DFT results

- AgNbO₃ (Pm-3m): HSE06@PBE calculated band gap Eg 3.35 eV [lab value: AgNbO3 (phase not stated): band gap = 2.7 eV]